Calculated properties

compound & theory & remark & log10 k$_{f}$(200 °C) in s⁻¹ & log10 k$_{f}$(300 °C) in s⁻¹ & log10 k$_{f}$(400 °C) in s⁻¹ & log10 of the backward rate constant in site⁻¹ s⁻¹ at 300 °C and unit coverages \\
\hline
surface reaction CH$_{3}$C* → CH$_{2}$C* + H* on the Si-terminated MnP-type RhSi(011) surface (axes b < a < c) & harmonic transition-state theory on rev-vdW-DF2 & this method missed its lab check on barriers & 7.6 & 8.5 & 9.1 & 7.9 \\